Simulation summary

1. MnP-type NiSi (Pnma), (100) surface, 10.4 Å film: revPBE (remark: doubtful: it includes the strain energy of another functional's geometry) E_surf 1.93 J/m²
2. NiPtGe2(010) (Pmn21, #31), 11.2-Å-thick slab: CHGNet 0.3.0 (machine-learned potential) E_surf 0.92 J/m²
3. PdNiSi2 (Pmn21), (100) surface, 10.2 Å film: r2SCAN E_surf 1.63 J/m²
4. Ta2O5(010) (Cmmm, #65), 19.5-Å-thick slab: r2SCAN E_surf 0.79 J/m²
5. TaNbN2 (P-6m2), (11-20) surface, 4.4 Å film: LDA (remark: doubtful: it includes the strain energy of another functional's geometry) E_surf 3.66 J/m²
6. GaAgO2(11-20) (P3m1, #156), 4.7-Å-thick slab: PBEsol E_surf 0.30 J/m²
7. BiSI(010) (Pnma, #62), 8.3-Å-thick slab: PW91 (remark: doubtful: it includes the strain energy of another functional's geometry) E_surf 0.20 J/m²
8. CuZrSiAs(100) (P4/nmm, #129), 5.5-Å-thick slab: PBEsol E_surf 1.91 J/m²